wurtzite aluminium nitride, Y_Al, charge +1, spin 1/2, about Cs symmetry, nucleus: N with 3 Al at 1.91 to 1.96 Å and 1 Y at 2.21 Å, with the most spin by HSE06 -> a_iso(¹⁴N) 25.0 MHz, ¹⁴N anisotropic hyperfine constant b (A∥ = a + 2b) 32.5 MHz, quadrupolar coupling constant C_Q for nitrogen-14 4.66 MHz, EFG asymmetry parameter η 0.03, N↑ − N↓ in the atom's Voronoi cell 0.679 electrons, s-orbital spin population in the atom's PAW sphere 0.018 electrons
h-boron nitride (No. 194), nearest-neighbor C_N–H_i pair, at the measured lattice, charge -1, spin 1/2, about C3v symmetry, nucleus: N with 3 B at 1.43 to 1.48 Å, 2.3 Å from the atom with the most spin, mean of 3 alike by r²SCAN on HSE06 geometries (remark: this charge is never the stable one; in a test radical the isotropic part was over 25% off the all-electron value) -> a_iso(¹⁴N) 4.79 MHz, ¹⁴N anisotropic hyperfine constant b (A∥ = a + 2b) 0.92 MHz
wurtzite GaN (P63mc), Be on Ga's site next to a vacancy of N, charge +1, spin 1/2, about C3v symmetry, nucleus: N with 1 Be at 1.71 Å and 3 Ga at 1.94 to 1.97 Å, 3.3 Å from the atom with the most spin, mean of 3 alike by HSE06 (remark: this charge is never the stable one) -> a_iso(¹⁴N) 1.47 MHz, ¹⁴N anisotropic hyperfine constant b (A∥ = a + 2b) 0.35 MHz, quadrupolar coupling constant C_Q for nitrogen-14 -0.83 MHz, EFG asymmetry parameter η 0.70, N↑ − N↓ in the atom's Voronoi cell 0.007 electrons, s-orbital spin population in the atom's PAW sphere 0.001 electrons